Calculated properties

[PBEsol] one Ni adatom on pseudomorphic 2 ML Ni/Cu(111) (remark: the same calculation in r2SCAN+rVV10 missed its lab check on metal adatoms; the added element's arrangement is assumed): adsorption energy from the free atom (negative if bound) = -4.270 eV